Within HSE06, V2MoSi(110) surface (Ama2) (5.8 Å slab) is found to have a density of states within about 0.2 eV of the Fermi level of 0.672 states/eV per atom.